Calculated properties

Compound  Symmetry  System  Method  Remark  Result
CaCrO4  Cmcm  holes  HSE06 + SOC  -  maximum PF/τ at room temperature 16 ×10¹⁰ W/(m K² s); maximum PF/τ at 600 K 30 ×10¹⁰ W/(m K² s); maximum PF/τ at 900 K 37 ×10¹⁰ W/(m K² s)
ordered Ba1.5Sr0.5NF  Cm  mobile electrons  r²SCAN + SOC  -  maximum PF/τ at room temperature 11 ×10¹⁰ W/(m K² s); maximum PF/τ at 600 K 29 ×10¹⁰ W/(m K² s); maximum PF/τ at 900 K 48 ×10¹⁰ W/(m K² s)
BaIn2P4O14  C2/c  holes in the valence band  r²SCAN + SOC  The holes are so heavy that they may hop rather than move in bands, which the calculation assumes  maximum PF/τ at room temperature 6.2 ×10¹⁰ W/(m K² s); maximum PF/τ at 600 K 6.2 ×10¹⁰ W/(m K² s); maximum PF/τ at 900 K 5.8 ×10¹⁰ W/(m K² s)
AgLaBaSeS2  Cmcm  mobile electrons  HSE06 + SOC  -  maximum PF/τ at room temperature 4.3 ×10¹⁰ W/(m K² s); maximum PF/τ at 600 K 12 ×10¹⁰ W/(m K² s); maximum PF/τ at 900 K 21 ×10¹⁰ W/(m K² s)
γ-tellurium(IV) oxide  P212121  mobile electrons  HSE06 + SOC  -  maximum PF/τ at room temperature 8.3 ×10¹⁰ W/(m K² s); maximum PF/τ at 600 K 23 ×10¹⁰ W/(m K² s); maximum PF/τ at 900 K 36 ×10¹⁰ W/(m K² s)
WAl2O6  P-31m  holes in the valence band  r²SCAN + SOC  -  maximum power factor per unit relaxation time (PF/τ) for Seebeck magnitudes ≥ 100 μV/K at room temperature 8.8 ×10¹⁰ W/(m K² s)
Zn2BaP2  I4/mmm  mobile electrons  r²SCAN + SOC  The undoped crystal's own electrons and holes change the coefficient by 10 μV/K or more up to 10¹⁸ per cm³ at 300 K, up to 10¹⁹ at 600 K and up to 10¹⁹ at 900 K, and the second set's often at heavier doping and lower temperature too. Those values hang on the gap, and on giving electrons and holes the same relaxation time. r2SCAN usually makes a gap too narrow. HSE06 gives these bands a gap of 0.53 eV  maximum PF/τ at room temperature 3.2 ×10¹⁰ W/(m K² s); maximum PF/τ at 600 K 8.3 ×10¹⁰ W/(m K² s); maximum PF/τ at 900 K 15 ×10¹⁰ W/(m K² s)
silver tantalate  R-3c  holes in the valence band  HSE06 + SOC  -  maximum PF/τ at room temperature 28 ×10¹⁰ W/(m K² s); maximum PF/τ at 600 K 34 ×10¹⁰ W/(m K² s); maximum PF/τ at 900 K 34 ×10¹⁰ W/(m K² s)